Computed values

HF-induced Si–Cl bond rupture in SiCl2(OH)-Cl in aqueous media, plus 3 explicit H2O, etchant conc. 1 M, proceeding associatively / ωB97M-V/SMD//B3LYP-D4 (remark: this method missed its lab check) / ΔEel(separated reactants → reactant complex): -30.4 kJ/mol / electronic energy of the first transition structure (Si–F formation accompanied by 2 H transfers) measured from the reactants at infinite separation: -5.5 kJ/mol / relative electronic energy of the adduct intermediate (separated reactants set to zero): -60.3 kJ/mol / electronic energy of TS2 (Si-Cl bond cleavage) relative to the separated reactants: -56.1 kJ/mol / relative electronic energy of the product complex (separated reactants set to zero): -84.0 kJ/mol
aqueous-phase oxidation of Ga(OH)2(H2O)-AsH2 (a model cluster for GaAs) with H2O2 at the Ga-As bond, 3 more waters included explicitly, 1 mol dm⁻³ etchant, oxidation proceeds stepwise / ωB97M-V/SMD//B3LYP-D4 (remark: this method missed its lab check; includes the metal's uptake of water; the metal may hold too few waters) / ΔEel(separated reactants → reactant complex): -74.1 kJ/mol / electronic energy of the first intermediate relative to the separated reactants (with the bond whole and no new group other than water on the metal after the oxidant has split): -313.9 kJ/mol / electronic energy ΔE of the second TS (transfer of 2 H) measured from the separated reactants: -298.7 kJ/mol / electronic energy of the second intermediate relative to the separated reactants (with the bond whole and no new group other than water on the metal after the oxidant has split): -346.6 kJ/mol / electronic energy of the third transition state relative to the separated reactants (Ga-O forms and Ga-As breaks): -316.0 kJ/mol / relative electronic energy of the product complex (separated reactants set to zero): -373.0 kJ/mol
aqueous cleavage of the Hf-O bond of Hf(OH)3-OY(OH)2(H2O) (a cluster model of doped or mixed HfO2) by HF with H3O⁺, 3 extra explicit H2O, [preassociated etchant] = 1 M, via initial coordination of the entering group to the metal / ωB97M-V/SMD//B3LYP-D4 (remark: this method missed its lab check; includes the metal's uptake of water; the metal may hold too few waters; forms with a further bridge, which can be much lower, were left out) / ΔEel(separated reactants → reactant complex): -280.3 kJ/mol / electronic energy change from the separated reactants to the first transition state (forming the Hf-F bond): -247.9 kJ/mol / electronic energy of intermediate I1 (bond retained, non-aqua ligand newly attached to the metal) measured from the separated-reactant limit: -321.7 kJ/mol / electronic energy ΔE of the second TS (transfer of 2 H) measured from the separated reactants: -262.9 kJ/mol / electronic energy of the second reaction intermediate referenced to the free reactants (before bond cleavage, metal bearing a new non-water ligand): -280.6 kJ/mol / ΔE(TS3, Hf–O cleavage) relative to isolated reactants: -265.4 kJ/mol
the aqueous cleavage of the Ge-Si bond of GeH2(OH)-SiH3 (a cluster model of SiGe) by HF2⁻, 3 further explicit waters, etchant at 1 mol/L, direct path with no adduct / ωB97M-V/SMD//B3LYP-D4 (remark: this method missed its lab check) / ΔEel(separated reactants → reactant complex): -33.7 kJ/mol / electronic energy of the first transition state relative to the separated reactants (Ge-F forms and Ge-Si breaks): 89.7 kJ/mol / electronic energy of the intermediate (bond cleaved, new group on the center) relative to the separated reactants: 87.0 kJ/mol / electronic energy ΔE of the second TS (transfer of 2 H) measured from the separated reactants: 96.2 kJ/mol / relative electronic energy of the product complex (separated reactants set to zero): -72.3 kJ/mol
aqueous-phase oxidation of In(OH)2(H2O)-AsH2 (a model cluster for InAs) with Br2 at the In-As bond, 3 more waters included explicitly, 1 mol dm⁻³ etchant, oxidation proceeds stepwise / ωB97M-V/SMD//B3LYP-D4 (remark: this method missed its lab check; includes the metal's uptake of water; the metal may hold too few waters) / ΔEel(separated reactants → reactant complex): -66.3 kJ/mol / electronic energy of the intermediate relative to the separated reactants (with the bond whole and no new group other than water on the metal after the oxidant has split): -243.7 kJ/mol / relative electronic energy of the product complex (separated reactants set to zero): -341.5 kJ/mol
Si–Si bond rupture in aqueous medium with NH3 as the etching species (silicon represented by the cluster Si(OH)3–SiH3), plus 3 explicit H2O, etchant conc. 1 M, proceeding associatively / ωB97M-V/SMD//B3LYP-D4 (remark: this method missed its lab check) / ΔEel(separated reactants → reactant complex): -49.4 kJ/mol / electronic energy change from the separated reactants to the first transition state (forming the Si-N bond): -21.6 kJ/mol / ΔEel (separated reactants → INT1 adduct): -27.8 kJ/mol / relative electronic energy of TS2 (Si–Si scission, separated reactants = 0): 29.7 kJ/mol / electronic energy of the second intermediate (bond cleaved, new group on the central atom) relative to the separated reactants: 18.2 kJ/mol / E_elec(TS3, H transfer) − ΣE_elec(isolated reactants): 29.3 kJ/mol
the aqueous cleavage of the Si-O bond of Si(OH)2F-OSi(OH)3 (a cluster model of SiO2) by water (helped by NH4⁺), 3 further explicit waters, etchant at 1 mol/L, associative path / ωB97M-V/SMD//B3LYP-D4 (remark: this method missed its lab check) / ΔEel(separated reactants → reactant complex): -70.8 kJ/mol / electronic energy change from the separated reactants to the first transition state (forming the Si-O bond): -39.1 kJ/mol / ΔEel (separated reactants → INT1 adduct): -45.1 kJ/mol / TS2 electronic energy (H transfer, vs. free reactants): -19.3 kJ/mol / E_elec rel. to isolated reactants (2nd intermediate, adduct): -32.7 kJ/mol / E_elec(TS3, H transfer) − ΣE_elec(isolated reactants): -20.1 kJ/mol
NH3-mediated Si–N bond cleavage in the Si(NHSiH3)2(OH)-NHSiH3 cluster model of SiN_x in water, plus 3 explicit H2O, etchant conc. 1 M, proceeding associatively / ωB97M-V/SMD//B3LYP-D4 (remark: this method missed its lab check) / ΔEel(separated reactants → reactant complex): -38.8 kJ/mol / electronic energy change from the separated reactants to the first transition state (forming the Si-N bond): 21.0 kJ/mol / relative electronic energy of the adduct intermediate (separated reactants set to zero): 10.7 kJ/mol / electronic energy of TS2 (Si-N bond cleavage) relative to the separated reactants: 12.4 kJ/mol / relative electronic energy of the product complex (separated reactants set to zero): -52.1 kJ/mol
the aqueous oxidation of the Ge-Si bond of Ge(SiH3)3-SiH3 (a cluster model of SiGe) by H2O2, 3 further explicit waters, etchant at 1 mol/L, one-step oxidation / ωB97M-V/SMD//B3LYP-D4 (remark: this method missed its lab check) / ΔEel(separated reactants → reactant complex): -22.3 kJ/mol / electronic energy of the transition state relative to the separated reactants (Ge-O forms, Si-O forms, Ge-Si breaks, O-O breaks and 3 H transfers): 69.1 kJ/mol / relative electronic energy of the product complex (separated reactants set to zero): -433.8 kJ/mol
aqueous-phase acidic Si–Cl hydrolysis with H3O⁺ in a SiH(SiH3)2–Cl cluster representing silicon after halogen etching, 3 extra explicit H2O, [etchant] = 1 M, direct route, no adduct / ωB97M-V/SMD//B3LYP-D4 (remark: this method missed its lab check; probably too high, as the hydronium must stay beside the bond) / ΔEel(separated reactants → reactant complex): -24.6 kJ/mol / electronic energy of the transition state relative to the separated reactants (Si-O forms and Si-Cl breaks): 25.4 kJ/mol / relative electronic energy of the product complex (separated reactants set to zero): -9.6 kJ/mol
aqueous cleavage of the Si-N bond of Si(OH)3-NH2 (a cluster model of silicon nitride) by water (helped by acetic acid), plus 3 explicit H2O, etchant conc. 1 M, proceeding associatively / ωB97M-V/SMD//B3LYP-D4 (remark: this method missed its lab check) / ΔEel(separated reactants → reactant complex): -57.1 kJ/mol / electronic energy ΔE of transition state 1 (hydrogen transfer and Si–O bond formation) referenced to the free reactants: -49.5 kJ/mol / relative electronic energy of the adduct intermediate (separated reactants set to zero): -83.3 kJ/mol / electronic energy of TS2 (Si-N bond cleavage) relative to the separated reactants: -60.9 kJ/mol / relative electronic energy of the product complex (separated reactants set to zero): -120.5 kJ/mol
reaction of H2O2 with SiF2-Si in aqueous solution (Si-Si bond oxidation, (100)-like edge of a Si10 cage cluster capped with H), 3 more waters included explicitly, 1 mol dm⁻³ etchant, oxidation proceeds stepwise / ωB97M-V/SMD//B3LYP-D4 (remark: this method missed its lab check) / ΔEel(separated reactants → reactant complex): -31.7 kJ/mol / electronic energy ΔE of transition state 1 (hydrogen transfer and Si–O bond formation) referenced to the free reactants: -18.5 kJ/mol / relative electronic energy of the adduct intermediate (separated reactants set to zero): -24.3 kJ/mol / electronic energy of the second transition state relative to the separated reactants (Si-O forms, Si-Si breaks, O-O breaks and H transfer): -1.0 kJ/mol / relative electronic energy of the product complex (separated reactants set to zero): -548.8 kJ/mol
aqueous cleavage of the Si-H bond of Si(BH3⁻)(SiH3)(OH)-H (a cluster model of silicon with boron) by HF2⁻, 3 extra explicit H2O, [etchant] = 1 M, direct route, no adduct / ωB97M-V/SMD//B3LYP-D4 (remark: this method missed its lab check; continuum solvation is poor at so high a charge) / ΔEel(separated reactants → reactant complex): -37.3 kJ/mol / electronic energy of the transition state relative to the separated reactants (Si-F forms, Si-H breaks and H transfer): 49.7 kJ/mol / relative electronic energy of the product complex (separated reactants set to zero): -101.6 kJ/mol
wet-etch step in which aqueous OH⁻ breaks the Ga-P bond of the GaP cluster model Ga(OH)2(H2O)-PH2, no further explicit waters, etchant at 1 mol/L, hydrolysis / ωB97M-V/SMD//B3LYP-D4 (remark: this method missed its lab check; includes the metal's uptake of water; the metal may hold too few waters; with so few waters the separated reactants lie too high, so the etchant seems too reactive) / ΔEel(separated reactants → reactant complex): -131.4 kJ/mol / electronic energy of the transition state relative to the separated reactants (Ga-O forms, Ga-P breaks and H transfer): -32.7 kJ/mol / relative electronic energy of the product complex (separated reactants set to zero): -128.0 kJ/mol